compound	symmetry	system	theory	result
Zr2Ti3Si4	P21/c	Ge substituting for Si (next to 1 Si, 5 Ti and 3 Zr), 1 in 16	GGA-PBEsol	density of states within about 0.4 eV of the Fermi level 0.614 states/eV per atom
AgRhF$_{6}$	R$\bar{3}$, #148	-	r²SCAN	density of states within about 0.4 eV of the Fermi level 0.495 states/eV per atom; spin polarisation near the Fermi level -83.08 %; largest spin moment on one atom 0.769 μB
Mo3P	C2	S substituting for P, 1 in 8	BEEF-vdW	density of states within about 0.4 eV of the Fermi level 0.721 states/eV per atom
TiVSn2S8	C2/m	neutral Sn interstitial, 24-atom cell	DFT-LDA	density of states within about 0.4 eV of the Fermi level 0.424 states/eV per atom; spin polarisation near the Fermi level 35.05 %; net spin moment of the cell 3.336 μB; largest spin moment on one atom 1.280 μB